## neutral Y atom interacting with a neutral Ba atom in vacuum, lowest electronic state identified
scalar-relativistic r²SCAN results
ε_HOMO(R = 2.4 Å): -2.65 eV
ε_HOMO(R = 2.6 Å): -2.69 eV
ε_HOMO(R = 2.8 Å): -2.58 eV

## neutral Be atom interacting with a neutral Fe atom in vacuum, lowest electronic state identified
scalar-relativistic r²SCAN results
ε_HOMO(R = 0.35 Å): -4.10 eV
ε_HOMO(R = 0.4 Å): -3.36 eV
ε_HOMO(R = 0.45 Å): -2.82 eV
ε_HOMO(R = 0.5 Å): -2.47 eV
ε_HOMO(R = 0.6 Å): -2.13 eV
ε_HOMO(R = 0.7 Å): -2.05 eV

## neutral F atom interacting with a neutral V atom in vacuum, lowest electronic state identified
scalar-relativistic r²SCAN results
ε_HOMO(R = 0.9 Å): -3.51 eV
ε_HOMO(R = 1 Å): -3.55 eV
ε_HOMO(R = 1.1 Å): -3.67 eV
ε_HOMO(R = 1.2 Å): -3.80 eV
ε_HOMO(R = 1.3 Å): -2.97 eV
ε_HOMO(R = 1.4 Å): -3.29 eV

## an isolated pair of neutral Br and Pt atoms, lowest electronic state found
scalar-relativistic r²SCAN results
ε_HOMO(R = 0.35 Å): -4.29 eV
ε_HOMO(R = 0.4 Å): -4.17 eV
ε_HOMO(R = 0.45 Å): -4.12 eV
ε_HOMO(R = 0.5 Å): -3.69 eV
ε_HOMO(R = 0.6 Å): -3.05 eV
ε_HOMO(R = 0.7 Å): -2.90 eV

## neutral Sb atom interacting with a neutral Te atom in vacuum, lowest electronic state identified
scalar-relativistic r²SCAN results
ε_HOMO(R = 0.35 Å): -1.92 eV
ε_HOMO(R = 0.4 Å): -1.27 eV
ε_HOMO(R = 0.45 Å): -3.29 eV
ε_HOMO(R = 0.5 Å): -4.72 eV
ε_HOMO(R = 0.6 Å): -4.89 eV
ε_HOMO(R = 0.7 Å): -4.23 eV

## neutral Ne atom interacting with a neutral K atom in vacuum, lowest electronic state identified
scalar-relativistic r²SCAN results
ε_HOMO(R = 0.125 Å): -3.92 eV
ε_HOMO(R = 0.15 Å): -4.20 eV
ε_HOMO(R = 0.2 Å): -4.51 eV
ε_HOMO(R = 0.25 Å): -4.55 eV
ε_HOMO(R = 0.3 Å): -4.68 eV
ε_HOMO(R = 0.35 Å): -3.31 eV

## neutral Be atom interacting with a neutral Kr atom in vacuum, lowest electronic state identified
scalar-relativistic r²SCAN results
ε_HOMO(R = 0.1 Å): -3.04 eV
ε_HOMO(R = 0.125 Å): -3.04 eV
ε_HOMO(R = 0.15 Å): -3.14 eV
ε_HOMO(R = 0.2 Å): -3.20 eV
ε_HOMO(R = 0.25 Å): -3.27 eV
ε_HOMO(R = 0.3 Å): -2.85 eV

## neutral Zr atom interacting with a neutral Sn atom in vacuum, lowest electronic state identified
scalar-relativistic r²SCAN results
ε_HOMO(R = 2.2 Å): -4.12 eV
ε_HOMO(R = 2.4 Å): -3.85 eV

## neutral Si atom interacting with a neutral Ca atom in vacuum, lowest electronic state identified
scalar-relativistic r²SCAN results
ε_HOMO(R = 1.6 Å): -3.44 eV
ε_HOMO(R = 1.8 Å): -3.24 eV
ε_HOMO(R = 2 Å): -3.44 eV
ε_HOMO(R = 2.2 Å): -3.57 eV
ε_HOMO(R = 2.4 Å): -3.75 eV

## an isolated pair of neutral Tc and I atoms, lowest electronic state found
scalar-relativistic r²SCAN results
ε_HOMO(R = 0.35 Å): -5.17 eV
ε_HOMO(R = 0.4 Å): -3.54 eV
ε_HOMO(R = 0.45 Å): -4.80 eV
ε_HOMO(R = 0.5 Å): -3.66 eV
ε_HOMO(R = 0.6 Å): -3.82 eV
ε_HOMO(R = 0.7 Å): -2.74 eV

## neutral Br atom interacting with a neutral Tc atom in vacuum, lowest electronic state identified
scalar-relativistic r²SCAN results
ε_HOMO(R = 1.3 Å): -4.49 eV
ε_HOMO(R = 1.4 Å): -4.06 eV
ε_HOMO(R = 1.5 Å): -4.40 eV
ε_HOMO(R = 1.6 Å): -4.42 eV
ε_HOMO(R = 1.8 Å): -4.23 eV
ε_HOMO(R = 2 Å): -4.11 eV

## neutral He atom interacting with a neutral Hg atom in vacuum, lowest electronic state identified
scalar-relativistic r²SCAN results
ε_HOMO(R = 0.35 Å): -3.80 eV
ε_HOMO(R = 0.4 Å): -3.75 eV
ε_HOMO(R = 0.45 Å): -3.71 eV
ε_HOMO(R = 0.5 Å): -3.73 eV
ε_HOMO(R = 0.6 Å): -3.75 eV
ε_HOMO(R = 0.7 Å): -3.76 eV

## neutral Fe atom interacting with a neutral Cd atom in vacuum, lowest electronic state identified
scalar-relativistic r²SCAN results
ε_HOMO(R = 0.3 Å): -5.88 eV
ε_HOMO(R = 0.35 Å): -6.00 eV
ε_HOMO(R = 0.4 Å): -6.01 eV
ε_HOMO(R = 0.45 Å): -5.47 eV
ε_HOMO(R = 0.5 Å): -5.84 eV
ε_HOMO(R = 0.6 Å): -4.66 eV

## neutral He atom interacting with a neutral Kr atom in vacuum, lowest electronic state identified
scalar-relativistic r²SCAN results
ε_HOMO(R = 2.2 Å): -9.20 eV
ε_HOMO(R = 2.4 Å): -9.40 eV
ε_HOMO(R = 2.6 Å): -9.52 eV
ε_HOMO(R = 2.8 Å): -9.58 eV
ε_HOMO(R = 3 Å): -9.61 eV

## neutral Sr atom interacting with a neutral Lu atom in vacuum, lowest electronic state identified
scalar-relativistic r²SCAN results
ε_HOMO(R = 1.4 Å): -3.09 eV
ε_HOMO(R = 1.5 Å): -3.02 eV
ε_HOMO(R = 1.6 Å): -2.84 eV
ε_HOMO(R = 1.8 Å): -2.32 eV
ε_HOMO(R = 2 Å): -2.11 eV
ε_HOMO(R = 2.2 Å): -2.56 eV

## an isolated pair of neutral K and Cr atoms, lowest electronic state found
scalar-relativistic r²SCAN results
ε_HOMO(R = 0.5 Å): -3.43 eV
ε_HOMO(R = 0.6 Å): -3.92 eV
ε_HOMO(R = 0.7 Å): -6.24 eV
ε_HOMO(R = 0.8 Å): -5.10 eV
ε_HOMO(R = 0.9 Å): -5.11 eV
ε_HOMO(R = 1 Å): -4.41 eV

## neutral Na atom interacting with a neutral Co atom in vacuum, lowest electronic state identified
scalar-relativistic r²SCAN results
ε_HOMO(R = 0.15 Å): -7.80 eV
ε_HOMO(R = 0.2 Å): -6.83 eV
ε_HOMO(R = 0.25 Å): -6.13 eV
ε_HOMO(R = 0.3 Å): -5.95 eV
ε_HOMO(R = 0.35 Å): -6.75 eV
ε_HOMO(R = 0.4 Å): -7.16 eV

## neutral K atom interacting with a neutral Hf atom in vacuum, lowest electronic state identified
scalar-relativistic r²SCAN results
ε_HOMO(R = 0.7 Å): -4.44 eV
ε_HOMO(R = 0.8 Å): -4.13 eV
ε_HOMO(R = 0.9 Å): -3.85 eV
ε_HOMO(R = 1 Å): -4.00 eV
ε_HOMO(R = 1.1 Å): -3.47 eV
ε_HOMO(R = 1.2 Å): -3.41 eV

## neutral Sb atom interacting with a neutral Ir atom in vacuum, lowest electronic state identified
scalar-relativistic r²SCAN results
ε_HOMO(R = 0.9 Å): -5.28 eV
ε_HOMO(R = 1 Å): -5.62 eV
ε_HOMO(R = 1.1 Å): -5.32 eV
ε_HOMO(R = 1.2 Å): -4.91 eV
ε_HOMO(R = 1.3 Å): -4.35 eV
ε_HOMO(R = 1.4 Å): -4.18 eV

## neutral Al atom interacting with a neutral Fe atom in vacuum, lowest electronic state identified
scalar-relativistic r²SCAN results
ε_HOMO(R = 1 Å): -3.50 eV
ε_HOMO(R = 1.1 Å): -2.80 eV
ε_HOMO(R = 1.2 Å): -3.76 eV
ε_HOMO(R = 1.3 Å): -3.93 eV
ε_HOMO(R = 1.4 Å): -4.05 eV
ε_HOMO(R = 1.5 Å): -3.83 eV

## an isolated pair of neutral Ti and Ta atoms, lowest electronic state found
scalar-relativistic r²SCAN results
ε_HOMO(R = 0.3 Å): -4.49 eV
ε_HOMO(R = 0.35 Å): -5.23 eV
ε_HOMO(R = 0.4 Å): -5.14 eV
ε_HOMO(R = 0.45 Å): -5.03 eV
ε_HOMO(R = 0.5 Å): -4.91 eV
ε_HOMO(R = 0.6 Å): -4.62 eV

## neutral K atom interacting with a neutral Ta atom in vacuum, lowest electronic state identified
scalar-relativistic r²SCAN results
ε_HOMO(R = 2.2 Å): -2.91 eV
ε_HOMO(R = 2.4 Å): -2.88 eV
ε_HOMO(R = 2.6 Å): -2.76 eV
ε_HOMO(R = 2.8 Å): -2.62 eV

## neutral Ca atom interacting with a neutral In atom in vacuum, lowest electronic state identified
scalar-relativistic r²SCAN results
ε_HOMO(R = 1.2 Å): -2.51 eV
ε_HOMO(R = 1.3 Å): -3.01 eV
ε_HOMO(R = 1.4 Å): -2.88 eV
ε_HOMO(R = 1.5 Å): -3.53 eV
ε_HOMO(R = 1.6 Å): -3.53 eV
ε_HOMO(R = 1.8 Å): -3.54 eV

## neutral Br atom interacting with a neutral Kr atom in vacuum, lowest electronic state identified
scalar-relativistic r²SCAN results
ε_HOMO(R = 1.3 Å): -2.19 eV
ε_HOMO(R = 1.4 Å): -2.14 eV
ε_HOMO(R = 1.5 Å): -2.10 eV
ε_HOMO(R = 1.6 Å): -1.89 eV
ε_HOMO(R = 1.8 Å): -2.72 eV
ε_HOMO(R = 2 Å): -4.10 eV

## neutral Ti atom interacting with a neutral Pt atom in vacuum, lowest electronic state identified
scalar-relativistic r²SCAN results
ε_HOMO(R = 1.3 Å): -3.17 eV
ε_HOMO(R = 1.4 Å): -3.31 eV
ε_HOMO(R = 1.5 Å): -3.42 eV
ε_HOMO(R = 1.6 Å): -3.54 eV
ε_HOMO(R = 1.8 Å): -3.77 eV
ε_HOMO(R = 2 Å): -3.99 eV

## neutral H atom interacting with a neutral S atom in vacuum, lowest electronic state identified
scalar-relativistic r²SCAN results
ε_HOMO(R = 0.05 Å): -8.33 eV
ε_HOMO(R = 0.07 Å): -8.23 eV
ε_HOMO(R = 0.1 Å): -8.10 eV
ε_HOMO(R = 0.125 Å): -8.05 eV
ε_HOMO(R = 0.15 Å): -8.02 eV
ε_HOMO(R = 0.2 Å): -8.01 eV

## neutral P atom interacting with a neutral Pt atom in vacuum, lowest electronic state identified
scalar-relativistic r²SCAN results
ε_HOMO(R = 0.25 Å): -4.47 eV
ε_HOMO(R = 0.3 Å): -5.41 eV
ε_HOMO(R = 0.35 Å): -5.40 eV
ε_HOMO(R = 0.4 Å): -5.41 eV
ε_HOMO(R = 0.45 Å): -5.65 eV
ε_HOMO(R = 0.5 Å): -6.09 eV

## neutral C atom interacting with a neutral Tl atom in vacuum, lowest electronic state identified
scalar-relativistic r²SCAN results
ε_HOMO(R = 0.2 Å): -2.53 eV
ε_HOMO(R = 0.25 Å): -2.59 eV
ε_HOMO(R = 0.3 Å): -3.68 eV
ε_HOMO(R = 0.35 Å): -4.84 eV
ε_HOMO(R = 0.4 Å): -5.49 eV
ε_HOMO(R = 0.45 Å): -6.55 eV

## neutral O atom interacting with a neutral Hg atom in vacuum, lowest electronic state identified
scalar-relativistic r²SCAN results
ε_HOMO(R = 0.2 Å): -3.84 eV
ε_HOMO(R = 0.25 Å): -4.09 eV
ε_HOMO(R = 0.3 Å): -6.37 eV
ε_HOMO(R = 0.35 Å): -6.87 eV
ε_HOMO(R = 0.4 Å): -6.91 eV
ε_HOMO(R = 0.45 Å): -7.18 eV

## neutral Li atom interacting with a neutral Zn atom in vacuum, lowest electronic state identified
scalar-relativistic r²SCAN results
ε_HOMO(R = 1.3 Å): -3.19 eV
ε_HOMO(R = 1.4 Å): -3.04 eV
ε_HOMO(R = 1.5 Å): -2.91 eV
ε_HOMO(R = 1.6 Å): -2.79 eV
ε_HOMO(R = 1.8 Å): -2.61 eV
ε_HOMO(R = 2 Å): -2.91 eV

## neutral Sb atom interacting with a neutral Cs atom in vacuum, lowest electronic state identified
scalar-relativistic r²SCAN results
ε_HOMO(R = 0.8 Å): -3.82 eV
ε_HOMO(R = 0.9 Å): -3.13 eV
ε_HOMO(R = 1 Å): -3.52 eV
ε_HOMO(R = 1.1 Å): -3.82 eV
ε_HOMO(R = 1.2 Å): -3.98 eV
ε_HOMO(R = 1.3 Å): -4.06 eV

## neutral Mg atom interacting with a neutral Sc atom in vacuum, lowest electronic state identified
scalar-relativistic r²SCAN results
ε_HOMO(R = 2.8 Å): -3.17 eV